Computed values

DFT-r2SCAN run on NiC4N2H8O4 (C2/m), sheet, 2 layers finished: conduction band minimum below the vacuum level = 3.09 eV
optB88-vdW run on BaTlAs (P3m1), (11-20) surface, 11.5 Å film finished: conduction band minimum below the vacuum level = 3.14 eV
rev-vdW-DF2 run on Sb4Se3Te3 (Cm, #8), 2D slab, 2-layer slab (remark: doubtful) finished: conduction band minimum below the vacuum level = 4.98 eV
DFT-PBEsol run on Pb5S4Se (I4/m), (001) surface, 11.9 Å film finished: conduction band minimum below the vacuum level = 3.32 eV
DFT-r2SCAN run on In4GaP2As3 (C2), (100) surface, 18.7 Å film finished: conduction band minimum below the vacuum level = 3.63 eV
DFT-r2SCAN run on FrGaS2 (C2/c, #15), (001) surface, slab thickness = 10.9 Å finished: conduction band minimum below the vacuum level = 2.39 eV
BEEF-vdW run on vacancy-ordered double perovskite Rb2ZrCl6 (Fm-3m, #225), (111) surface, slab thickness = 5.8 Å finished: conduction band minimum below the vacuum level = 3.45 eV
r²SCAN+D3(BJ) run on Sb2SeTe2 (C2/m, #12), 2D slab, 2-layer slab finished: conduction band minimum below the vacuum level = 4.54 eV
PBEsol+D3 run on MgBe2N2 (P-3m1, #164), (10-11) surface, slab thickness = 13.6 Å finished: conduction band minimum below the vacuum level = 1.00 eV
r²SCAN+D3(BJ) run on Cd5Se4Te (I-4, #82), (100) surface, slab thickness = 19.5 Å finished: conduction band minimum below the vacuum level = 4.80 eV
DFT (LDA) run on MgS2 (R-3m, #166), (11-20) surface, slab thickness = 3.9 Å finished: conduction band minimum below the vacuum level = 4.26 eV
DFT-PBEsol run on InAl4Sb5 (I-4m2, #119), (100) surface, slab thickness = 8.8 Å finished: conduction band minimum below the vacuum level = 4.16 eV